DFT results

In2CrTiF8 (P-1) / r²SCAN+U+rVV10 / formation energy -2.87 eV/atom
Y4C2TeS (P-6m2) / DFT (r2SCAN) / formation energy -1.29 eV/atom
SrAg2Au3 (P6/mmm) / DFT (r2SCAN) / formation energy -0.39 eV/atom
KNaSeO4 (I-4) / DFT (r2SCAN) / formation energy -1.47 eV/atom
Cu4Au3Ga2 (C2/m) / DFT (r2SCAN) / formation energy -0.08 eV/atom
Ho2Ti3Si4 (P4_12_12) / DFT (r2SCAN) / formation energy -0.87 eV/atom
Mg4Rh (I4/m) / DFT (r2SCAN) / formation energy -0.28 eV/atom
triclinic Ca5(AsO4)3F apatite / DFT (r2SCAN) / formation energy -2.65 eV/atom
AgMnInTe3 (Cm) / r²SCAN+rVV10 / formation energy -0.39 eV/atom
Y3Pt (Pnma) / DFT (r2SCAN) / formation energy -0.76 eV/atom
ordered Pd2Ge0.5Si0.5 (Pnma) / DFT (r2SCAN) / formation energy -0.62 eV/atom
Rh2Pt4Cu3 (C2/m) / DFT (r2SCAN) / formation energy -0.05 eV/atom
SrScMg2 (P4/mmm) / DFT (r2SCAN) / formation energy 0.00 eV/atom
CaCr3(BO3)4 (R32) / r²SCAN+U / formation energy -2.61 eV/atom
CaMgIr4 (F-43m) / DFT (r2SCAN) / formation energy -0.37 eV/atom
Y6CSe2 (P2_1/c) / r²SCAN+rVV10 / formation energy -1.00 eV/atom
SrMgZnIn2 (I-4m2) / DFT (r2SCAN) / formation energy -0.35 eV/atom
MgIn2(BO3)2 (P-1) / DFT (r2SCAN) / formation energy -2.24 eV/atom
Ca4Ir8As7 (P2_1/m) / DFT (r2SCAN) / formation energy -0.73 eV/atom
Sr(OH)2·H2O (Pmc21) / r²SCAN+rVV10 / formation energy -1.68 eV/atom; vs experimental value: formation enthalpy -302.3 kcal/mol for Sr(OH)2(H2O), or -1.639 eV/atom (298 K)
Os2OBr8 (C2/m) / r²SCAN+rVV10 / formation energy -0.30 eV/atom
Cm5O4(SeO3)2Br3 (C2/m) / DFT (r2SCAN) / formation energy -2.58 eV/atom
Pb8Fe3F24 (P-1) / r²SCAN+U / formation energy -2.61 eV/atom
YZrAu2 (Amm2) / DFT (r2SCAN) / formation energy -0.73 eV/atom